Calculated properties

DFT (r2SCAN) run on scandium trialuminide contact on aluminum nitride (10-10) finished: interfacial energy σ = 2.09 J m-2